DFT results

Crystal, Space group, Theory, Density of states within about 0.2 eV of the Fermi energy [states/eV per atom]
cubic K2HfTaO6, Fm-3m, DFT-LDA, 0.493